Computed values

Compound	System	Functional	Remark	⁷¹Ga quadrupole coupling constant (C_Q) [MHz]
low-density a-InGaZnO4 (ρ = 4.75 g/cm³)	Ga atom (bonded to 4 O at 1.81 to 1.89 Å), defect-free, quenched sample 1	LAK on r2SCAN geometries	such values missed their lab check; a learned potential made the glass	-15.0